First-principles data

Calculations on the reaction cyclo[C(CH3)(NCH3)N(CH3)Si]* → SiN(C(CH3)(NCH3))(CH3)* on Ru(10-11) with r2SCAN+rVV10//rev-vdW-DF2 (remark: not checked against measurements; a pose with a barely broken bond is lower) yield a surface reaction energy ΔE, each adsorbate in its own cell of -0.46 eV.

With DFT (r2SCAN), we obtain for an O atom (bonded to 1 In, 2 Ga and 1 Zn at 1.93 to 2.40 Å) in a-InGaZnO4 cooled at a rate of 3 × 10¹² K/s (defect-free, quenched sample 4) (remark: such values missed their lab check; a learned potential made the glass) a ¹⁷O NMR quadrupolar coupling parameter C_Q of -2.66 MHz and an asymmetry parameter of the nuclear quadrupole interaction of 0.70.

Calculations on a C-for-O substitution in monoclinic hafnium zirconate (Pc) (polar orthorhombic phase, Hf and Zr in alternate (001) planes, charge -1, spin 1/2, on the O site with 2 Hf and 2 Zr at a mean 2.19 Å, about C1 symmetry, nucleus: O with 2 Zr at 2.02 to 2.16 Å and 1 Hf at 2.15 Å, 2.84 Å from the atom with the most spin) with r2SCAN on HSE06 geometries (remark: this charge is never the stable one; in a test radical the isotropic part was over 25% off the all-electron value) yield a ¹⁷O isotropic hyperfine coupling constant of -6.95 MHz and a uniaxial hyperfine constant b of the oxygen-17 nucleus (A∥ = a + 2b) of -2.87 MHz.

With r2SCAN+rVV10//rev-vdW-DF2, we obtain for Mo(N(CH3)2)2* on Si-terminated Mo3Si(110) (remark: the same calculation in rev-vdW-DF2 missed its lab check) a reaction energy to form it from solid molybdenum and gaseous CH4, NH3 and H2 of 2.78 eV.

With HSE06 ΔSCF on r2SCAN+rVV10 geometries, we obtain for a Cl atom (bonded to Si; one of 3 alike) of intact adsorbed Si2Cl6 on hydroxylated monoclinic HfO2(-111), with 2.3 terminal OH and 2.3 bridging OH per nm² (coverage 0.76 per nm²) (remark: not checked against measurements; partly dissociated, with a bond stretched by over 18%; at best metastable, as a reacted form is lower) a ΔBE(Cl 2p3/2) vs. Cl bonded to Si in Si2Cl6(g) of -1.93 eV.

With r2SCAN+rVV10, we obtain for the reaction N-H* + SiMe3(NMe2) → N-SiMe3* + HNMe2 (SiMe3(NMe2) = (dimethylamino)trimethylsilane) on (101) surface of α-cristobalite SiO2 at a coverage of 4.9 NH2 nm⁻² (1.63 nm² cell) (remark: the slab has a lower form; the surface is metastable, as it has a lower form) a dTS(H–N) of the bond formed in the reaction of 1.10 Å, a dTS(Si–N) of the bond formed in the reaction of 2.43 Å, a N–H separation at the saddle point for the bond that breaks of 1.58 Å, a Si–N separation at the saddle point for the bond that breaks of 1.89 Å, a lower bound for the imaginary normal-mode frequency of the first-order saddle point of 177 1/cm and a zero-point correction to the TS energy referenced to the separated reactants of 0.05 eV.

With RPBE//r2SCAN+rVV10, we obtain for the reaction O-H* + SiH3(NiPr2) → O-SiH3* + HNiPr2 (first ligand exchange) on hydroxylated α-Al2O3 substrate, (0001) face, bridging OH site density 15.3 nm⁻² (1.37 nm² cell) (remark: r2SCAN+rVV10 missed its lab check on barriers) an activation energy with respect to the adsorbed reactant of 1.31 eV, a transition-state energy relative to the separated reactants of 1.82 eV, an Ea,rev (from adsorbed products) of 1.68 eV and a ΔE‡_overall, largest rise from any state to a subsequent one, desorption step included of 1.82 eV.

With scalar-relativistic r2SCAN, we obtain for a free pair of neutral antimony and iridium atoms (lowest electronic state found, spin-unrestricted) a S² expectation value at an internuclear distance of 0.9 Å of 2.01, a S² expectation value at an internuclear distance of 1 Å of 2.01, a S² expectation value at an internuclear distance of 1.1 Å of 2.01, a S² expectation value at an internuclear distance of 1.2 Å of 2.02, a S² expectation value at an internuclear distance of 1.3 Å of 2.01 and a S² expectation value at an internuclear distance of 1.4 Å of 0.00.

With ωB97X-D3(BJ), we obtain for gaseous MgFCl⁻ (doublet, anion of: chlorofluoromagnesium) a Mg Hirshfeld charge of 0.02 e, a F Hirshfeld charge of -0.50 e, a Cl Hirshfeld charge of -0.52 e, a Hirshfeld spin density on Mg of 0.91, a Hirshfeld spin density on F of 0.03 and a Hirshfeld spin density on Cl of 0.06.

With r2SCAN+rVV10//rev-vdW-DF2, we obtain for the reaction CH3C(CH2)CH2* → CH3C(CH)CH2* + H* on W(110) (remark: not checked against measurements) a surface reaction energy ΔE, each adsorbate in its own cell of -0.56 eV.

With scalar-relativistic LDA, we obtain for an isolated pair of neutral Mg and Cu atoms (lowest electronic state found, classical scattering by the repulsive part of the potential, by centre-of-mass energy) (remark: not checked against measurements) a diffusion cross section at 100 eV of 2.78 Å², a diffusion cross section at 300 eV of 1.66 Å², a diffusion cross section at 1000 eV of 0.796 Å² and a diffusion cross section at 3000 eV of 0.366 Å².

Calculations on antipolar orthorhombic (Pbca) HfO2 with Zr on 50% of the cation sites, with the dopants filling adjacent cation planes in turn, normal to the polar phase's c axis (stress-free, Hf16Zr16O64 cell) with HSE06 on r2SCAN+rVV10 geometries (remark: not checked against measurements) yield a highest occupied level relative to that of the polar Pca2_1 phase, aligned at the anions of -0.12 eV and a CBM relative to the polar Pca21 phase's CBM, anion-aligned of -0.17 eV.

Calculations on the reaction Cl* + H* → HCl(g) (recombinative desorption) with one atom from each of two neighbouring top atoms that aren't dimerised (GeH-Cl and GeH-H) on otherwise H-covered Si(001)-2×1, with its top three layers of Ge (2.36 nm² cell) with transition-state theory on HSE06-D3(BJ)//r2SCAN+rVV10 with a ωB97M-V cluster correction (remark: r2SCAN+rVV10 missed its lab check on barriers; a lower path may exist) yield a log10 k (k in s⁻¹) at 400 °C of -2.9, a log10 k (k in s⁻¹) at 600 °C of 0.8, a log10 k (k in s⁻¹) at 800 °C of 3.2 and a log10 k (k in s⁻¹) at 1000 °C of 4.8.

Calculations on O diffusing interstitially in cubic nickel (Fm-3m) (ferromagnetic, under 1 bar of O2, as if the solution stayed dilute and no compound formed) with PBEsol + harmonic transition-state theory on rescaled RPBE geometries and vibrations (remark: the same calculation in RPBE missed its lab check on diffusivities) yield a log10 P (permeability in atoms/m/s, T = 100 °C) of 0.5, a log10 P (permeability in atoms/m/s, T = 400 °C) of 8.3 and a log10 P (permeability in atoms/m/s, T = 800 °C) of 11.9.

Calculations on the gas-phase dissociative ionization e⁻ + MeOH → OCH3 + H⁺ + 2 e⁻ (parent molecule: methanol) with B2GP-PLYP-D3(BJ)//ωB97X-D3(BJ) (remark: this method's mean absolute error is over its lab check's limit) yield a thermochemical threshold Eth(0 K) of 17.90 eV.

Calculations on Cl at an interstitial site in cubic carbon (Fd-3m) (charge -1, no free-carrier scattering, 1e20 defects/cm³) with PBEsol (partly with r2SCAN force constants) + T-matrix and Boltzmann transport (remark: the same calculation in r2SCAN missed its lab check on dopants that give free carriers; from a small supercell, whose images affect the defect strongly) yield a κph at room temperature for a 20 nm phonon-boundary scattering length of 59.7 W m⁻¹ K⁻¹, a κph at room temperature for a 100 nm phonon-boundary scattering length of 147 W m⁻¹ K⁻¹ and a κph at room temperature for a 1000 nm phonon-boundary scattering length of 275 W m⁻¹ K⁻¹.